First-principles data

Within r2SCAN+D4, AgAuI2Cl2 [C2/c] is found to have a density of 5.76 g/cc and a signed distance to the hull of all other phases (positive above) of 3 meV atom⁻¹.

Rb2WO4 [Fddd, No. 70] was studied in r2SCAN, where its ion-clamped dielectric constant equals 2.42, its min ω_opt(Γ) equals 24 cm⁻¹ and its ω_max(Γ) with LO–TO splitting equals 937 cm⁻¹.